Calculated properties

HSE06 hybrid DFT run on Hg3Zn5S5Se3 in P3m1, (0001) biaxial strain, ε = +2.4% finished: theoretical minimum direct energy gap = 0.869 eV, total energy per atom referenced to zero strain = 8.868 meV/atom, mean in-plane stress σ∥ (positive = tensile) = 2.472 GPa
DFT (PBEsol) run on VRuP in F-43m (remark: without LO-TO splitting) finished: highest-frequency Γ mode without LO–TO splitting = 318 cm^-1
r2SCAN meta-GGA run on Rb4Li4TeSe3 in I4mm (remark: doubtful) finished: hole conductivity effective mass (directional harmonic mean) = 0.950 m_e
r2SCANh+SOC run on HgSiF6 in R-3 finished: theoretical Eg = 4.77 eV
N12 run on zirconium tungstate (ZrW2O8) in P-3m1 finished: theoretical minimum direct energy gap = 3.610 eV; vs experimental value: ZrW2O8 (P213): band gap = 4.0 eV (powder)
HSE06 hybrid DFT run on In2Al5As4P3 in R3m, -1% biaxial strain in the (0001) plane finished: theoretical Eg = 1.46 eV
DFT (PBEsol) run on VCo3Al2 in P4/mmm, uniaxial strain ∥ [001]: +2.4%, transverse dimensions constant finished: DOS within ~0.2 eV of EF = 0.736 states/eV per atom, degree of spin polarisation around EF = 56.15 %, highest spin magnetic moment among all atomic sites = 0.712 μ_B, total energy per atom referenced to zero strain = 5.789 meV/atom, uniaxial stress (+ tensile, − compressive) = 6.528 GPa
PET-OMat-S (machine-learned potential) run on AgHg2InSe2S2 in Cm finished: polycrystalline shear modulus in the Voigt-Reuss-Hill approximation = 13.97 GPa, VRH Young's modulus = 37.82 GPa, highest Γ-point phonon frequency of the simulation cell = 263.1 cm^-1, mixing enthalpy with respect to Cm AgHg2InS4 and Cm AgHg2InSe4 = 9.954 meV/atom, ν_VRH = 0.354, longitudinal wave velocity of the polycrystalline aggregate = 3.139 km s⁻¹
DFT (PBEsol) run on MnCo in Pmma, at 2 GPa finished: DOS within ~0.2 eV of EF = 0.962 states/eV per atom, Fermi velocity averaged over the Fermi surface = 2.829 10⁵ m/s
DFT-LDA run on ZrTiN2 in R-3m finished: DOS within ~0.2 eV of EF = 0.377 states/eV per atom, Fermi velocity averaged over the Fermi surface = 6.931 10⁵ m/s, relative energy E_rel (reference: P-6m2 structure) = -85.55 meV/atom
r2SCAN meta-GGA run on ScHf3Zr2 in P-62m finished: c-axis resistivity–mean free path product = 24.13 10⁻¹⁶ Ω m²
rVV10 run on Cd5SSe2Te2 in R3m finished: formation enthalpy = -0.49 eV/atom
MACE-MPA-0 (machine-learned potential) run on Ti4Mo3Ir in Pmmm finished: cell volume per atom = 15.6 Å3/atom
r2SCAN meta-GGA run on TiNi2Si2 in P4/mbm finished: cell volume per atom = 12.0 Å3/atom
PET-OMat-S (machine-learned potential) run on MgZnS2 in R3m finished: cell volume per atom = 21.6 Å3/atom
HSE06 hybrid DFT run on KGeO6I in P312 finished: lowest zone-centre optic mode frequency (negative when imaginary) = 101.8 cm^-1
DFT (PBEsol) run on Y4HfRu in P4/mmm finished: theoretical Eg = 0.00 eV
r2SCAN meta-GGA run on NbRh in Pm-3m, in the unit cell of MnRh finished: DOS within ~0.2 eV of EF = 1.439 states/eV per atom, Fermi velocity averaged over the Fermi surface = 4.716 10⁵ m/s
DFT (PBEsol) run on Y10PN in P2/m, +3% biaxial strain in the (001) plane (remark: without LO-TO splitting) finished: highest-frequency Γ mode without LO–TO splitting = 372 cm^-1
r2SCAN+rVV10+SOC run on Li2ZrI6 in R-3 finished: formation enthalpy = -1.48 eV/atom
r2SCAN meta-GGA run on rhombohedral KNbO3 in R3m, -1% biaxial strain in the (0001) plane finished: static k value = 37.5; vs experimental value: unstrained KNbO3 (Amm2): static permittivity = 1000 (component associated with r42)
r2SCAN meta-GGA run on Sn2Si3C4Ge in R3m, under 1.5 GPa pressure (remark: without LO-TO splitting) finished: highest-frequency Γ mode without LO–TO splitting = 822 cm^-1
BEEF-vdW run on rhombohedral arsenic telluride, (0001) biaxial strain, ε = +0.8% finished: total energy per atom referenced to zero strain = 0.852 meV/atom, mean in-plane stress σ∥ (positive = tensile) = 0.566 GPa
vdW-DF-cx run on La2CdCuSi2 in P-6m2 finished: DOS within ~0.2 eV of EF = 0.802 states/eV per atom